Simulation summary

HSE06 ΔSCF on r2SCAN+rVV10 geometries predicts that an F atom (bonded to B) of intact adsorbed BF3 on bare (100) face of MgO (surface concentration Γ = 0.71 nm⁻²) (remark: not checked against measurements) has a F 1s binding energy minus that of F bonded to B in gaseous BF3 of -4.09 eV.
r2SCAN predicts that substitutional B on the Si site at the Si-core vacancy-type Frank partial in CSi (space group P6_3mc, no. 186) (4H, 1/4[0001] Burgers vector, ⟨11-20⟩ line, (0001) fault, lowest core configuration found, one defect per 12.3 Å of dislocation line) (remark: this method missed its lab check in Si) has a defect–dislocation binding energy at EF = EV + 0.57 eV, positive for attraction of 2.57 eV and a defect–dislocation binding energy at EF = EV + 1.74 eV, positive for attraction of 1.08 eV.